Calculated properties

WRh₃ (space group P6₃/mmc), substitutional palladium impurity at the rhodium site (Pd_Rh), 1 in 18 by DFT (LDA) (remark: doubtful: the average over energy may be far from the value at the Fermi level itself, and can even change the other way) → density of states within about 0.4 eV of the Fermi level 0.727 states/eV per atom